When Sb2S3 (antimony trisulfide) [R-3c, rhombohedral] is calculated with HSEsol, the onset of strong absorption (10 per μm) is 2.499 eV, the reflectance at 589 nm is 31.90 %, the refractive index at 589 nm is 3.596, the extinction coefficient at 589 nm is 0.023, the refractive index at 193 nm is 1.383 and the extinction coefficient at 193 nm is 2.386. Experiment gives Sb2S3 (amorphous) a refractive index of 2.943 (at 800 nm, ellipsometry). We ran MACE-MPA-0 (machine-learned potential) on RuCo6 [C2/m, monoclinic] and found that its bulk modulus is 199 GPa. We ran r2SCAN meta-GGA on SnIr3O8 [Immm, orthorhombic] and found that its calculated band gap is 0.00 eV. We ran N12 on AgCu2PS4 [I-42m] and found that its bulk modulus is 76 GPa.